DFT results

Crystal & System & Method & Remark & 298 K enthalpy referenced to the isolated reactants [kJ mol⁻¹] \\
\hline
product complex (PC) for TiH2Cl2 + H2 → TiH3Cl + HCl (protolysis, gas phase) & multiplicity = 1 & PW6B95-D3(BJ)//ωB97X-D3(BJ) & not checked against measurements & 173.5 \\